First-principles data

DFT-r2SCAN predicts that TcK2H9 (P-62m, hexagonal) has a hydrostatic piezoelectric coefficient of 0.0 pC/N, a largest piezoelectric shear coefficient of 18.2 pC/N and a largest coupling of a shear thickness vibration of 4.2 %.

DFT-r2SCAN gives CoCaKH6 (F-43m, cubic) a hydrostatic piezoelectric coefficient of 0.0 pC/N, a largest piezoelectric shear coefficient of 31.1 pC/N and a largest coupling of a shear thickness vibration of 19.0 %.

DFT-r2SCAN gives Ca2SbO3(OH)3 (Cm) a hydrostatic piezoelectric coefficient of 18.0 pC/N, a largest piezoelectric shear coefficient of 20.0 pC/N and a largest coupling of a shear thickness vibration of 14.9 %.

DFT-r2SCAN gives ZnSrF4 (Cmc21, orthorhombic) a hydrostatic piezoelectric coefficient of 2.3 pC/N, a least principal strain coefficient in a field along the polar axis of -3.7 pC/N, a largest piezoelectric shear coefficient of 37.8 pC/N and a largest coupling of a shear thickness vibration of 17.8 %.

DFT-r2SCAN gives CaAlSiO4(OH) (P212121) a hydrostatic piezoelectric coefficient of 0.0 pC/N, a largest piezoelectric shear coefficient of 2.6 pC/N and a largest coupling of a shear thickness vibration of 0.3 %.

DFT-r2SCAN predicts that NaDyTi2O6 (R3) has a hydrostatic piezoelectric coefficient of 22.7 pC/N, a least principal strain coefficient in a field along the polar axis of -0.2 pC/N, a largest piezoelectric shear coefficient of 89.3 pC/N and a largest coupling of a shear thickness vibration of 46.1 %.

DFT-r2SCAN gives CaLi2SiO4 (I-42m, tetragonal) a hydrostatic piezoelectric coefficient of 0.0 pC/N, a largest piezoelectric shear coefficient of 25.5 pC/N and a largest coupling of a shear thickness vibration of 13.9 %.

DFT-r2SCAN predicts that TaNaO3 (R3c, rhombohedral) has a hydrostatic piezoelectric coefficient of 13.4 pC/N, a least principal strain coefficient in a field along the polar axis of -5.6 pC/N, a largest piezoelectric shear coefficient of 46.2 pC/N and a largest coupling of a shear thickness vibration of 15.9 %.

r2SCAN+rVV10 gives ordered LiI0.5Br0.5 (Pna21, orthorhombic) a hydrostatic piezoelectric coefficient of 0.1 pC/N, a least principal strain coefficient in a field along the polar axis of -9.0 pC/N, a largest piezoelectric shear coefficient of 23.9 pC/N and a largest coupling of a shear thickness vibration of 9.0 %.

DFT-r2SCAN gives MgLaNSe (P3m1, trigonal) a hydrostatic piezoelectric coefficient of 0.4 pC/N, a least principal strain coefficient in a field along the polar axis of -2.0 pC/N, a largest piezoelectric shear coefficient of 8.7 pC/N and a largest coupling of a shear thickness vibration of 1.8 %.

DFT-r2SCAN predicts that VCsB2O6 (Cc, monoclinic) has a hydrostatic piezoelectric coefficient of 13.2 pC/N, a largest piezoelectric shear coefficient of 23.2 pC/N and a largest coupling of a shear thickness vibration of 6.7 %.

DFT-r2SCAN gives BaLaGaO4 (I4mm) a hydrostatic piezoelectric coefficient of 0.4 pC/N, a least principal strain coefficient in a field along the polar axis of -0.4 pC/N, a largest piezoelectric shear coefficient of 26.2 pC/N and a largest coupling of a shear thickness vibration of 11.4 %.

DFT-r2SCAN predicts that Ta3Rb4SbO12 (R3m, rhombohedral) has a hydrostatic piezoelectric coefficient of 25.5 pC/N, a least principal strain coefficient in a field along the polar axis of 7.7 pC/N, a largest piezoelectric shear coefficient of 77.9 pC/N and a largest coupling of a shear thickness vibration of 43.3 %.

DFT-r2SCAN gives CsNa2Li2Cl5 (Amm2) a hydrostatic piezoelectric coefficient of 12.5 pC/N, a least principal strain coefficient in a field along the polar axis of -18.1 pC/N, a largest piezoelectric shear coefficient of 43.0 pC/N and a largest coupling of a shear thickness vibration of 17.2 %.

DFT-r2SCAN predicts that AlYCaO4 (I4mm, tetragonal) has a hydrostatic piezoelectric coefficient of 0.7 pC/N, a least principal strain coefficient in a field along the polar axis of -2.1 pC/N, a largest piezoelectric shear coefficient of 5.9 pC/N and a largest coupling of a shear thickness vibration of 1.9 %.

DFT-r2SCAN gives KNa2(IO3)3 (P3c1) a hydrostatic piezoelectric coefficient of 26.0 pC/N, a least principal strain coefficient in a field along the polar axis of -6.1 pC/N, a largest piezoelectric shear coefficient of 34.3 pC/N and a largest coupling of a shear thickness vibration of 15.3 %.

DFT-r2SCAN gives ZrBaGe3O9 (P-6c2, hexagonal) a hydrostatic piezoelectric coefficient of 0.0 pC/N, a largest piezoelectric shear coefficient of 1.3 pC/N and a largest coupling of a shear thickness vibration of 0.1 %.

r2SCAN+rVV10 gives MgBaS2 (Cmc21, orthorhombic) a hydrostatic piezoelectric coefficient of 1.3 pC/N, a least principal strain coefficient in a field along the polar axis of -11.0 pC/N, a largest piezoelectric shear coefficient of 22.2 pC/N and a largest coupling of a shear thickness vibration of 8.6 %.

r2SCAN+rVV10 predicts that Zn2NH2Br3 (Pc, monoclinic) has a hydrostatic piezoelectric coefficient of 9.5 pC/N, a largest piezoelectric shear coefficient of 22.3 pC/N and a largest coupling of a shear thickness vibration of 6.1 %.

r2SCAN+rVV10 predicts that ZnLi2Cl4 (Pmn21, orthorhombic) has a hydrostatic piezoelectric coefficient of 0.7 pC/N, a least principal strain coefficient in a field along the polar axis of -11.8 pC/N, a largest piezoelectric shear coefficient of 24.0 pC/N and a largest coupling of a shear thickness vibration of 10.7 %.

DFT-r2SCAN gives LuCuS2 (P3m1) a hydrostatic piezoelectric coefficient of 1.2 pC/N, a least principal strain coefficient in a field along the polar axis of 0.4 pC/N, a largest piezoelectric shear coefficient of 8.2 pC/N and a largest coupling of a shear thickness vibration of 1.7 %.

DFT-r2SCAN predicts that Na2O2 (P-62m, hexagonal) has a hydrostatic piezoelectric coefficient of 0.0 pC/N, a largest piezoelectric shear coefficient of 4.8 pC/N and a largest coupling of a shear thickness vibration of 1.9 %.